DFT results

crystal, space group, case, functional, remark, substitution energy [eV]
hP12-B2W, -, "cobalt-on-tungsten substitution (CoW), substituted fraction x = 1/16", HSE06, doubtful, 1.67
MnAg3Se4, I-42m, "Mo substituting for Mn, 1 in 4", r²SCAN+rVV10, doubtful: it includes the strain energy of another functional's geometry, -0.18
Ti6CuAl5, Cmmm, "Mo substituting for Ti (next to 6 Al, 2 Cu and 4 Ti), 1 in 18", HSE06, doubtful: it includes the strain energy of another functional's geometry, 0.08
Nb4N5, I4/m, "In substituting for Nb, 1 in 16", PBEsol, -, 4.83
orthorhombic As2Ga3In3Sb4, No. 25, "boron-on-gallium substitution (BGa) (site 1 of 3), substituted fraction x = 1/6", HSE06, -, 1.98
hexagonal AuC2SiTa4, No. 187, "copper-on-gold substitution (CuAu), substituted fraction x = 1/4", r2SCAN, -, 0.84
B11 AuTi, No. 129, "cadmium-on-gold substitution (CdAu), substituted fraction x = 1/16", r²SCAN+SOC, doubtful: it includes the strain energy of another functional's geometry, 0.82
fluorite-type CoSi2, No. 225, "niobium-on-silicon substitution (NbSi), substituted fraction x = 1/16", HSE06, -, 0.63
W, Pm-3n, "Sn substituting for W (14-fold site), 1 in 32", r2SCAN, -, 1.97
tetragonal AgCu5P, No. 123, "tellurium-on-phosphorus substitution (TeP), substituted fraction x = 1/4", r²SCAN+D3(BJ)-ATM, -, 1.53
rhombohedral La3OSn, No. 166, "chlorine-on-oxygen substitution (ClO), substituted fraction x = 1/7", r2SCAN, doubtful, 3.71
vysotskite (PdS), P42/m, "Br substituting for S, 1 in 16", HSE06, doubtful: it includes the strain energy of another functional's geometry, 1.05
tetragonal CuFePt6, No. 123, "zinc-on-copper substitution (ZnCu), substituted fraction x = 1/4", SevenNet-0 (machine-learned potential), -, -0.84
rhombohedral Ca2PtRh3, No. 166, "silver-on-rhodium substitution (AgRh), substituted fraction x = 1/12", PET-OMat-S (machine-learned potential), -, 0.26
V4GaSiN2, P-6m2, "In substituting for V (site 1 of 2), 1 in 16", PBEsol, -, 4.44
hexagonal La7Rh3, No. 186, "cobalt-on-rhodium substitution (CoRh), substituted fraction x = 1/12", PET-OMat-S (machine-learned potential), -, 1.44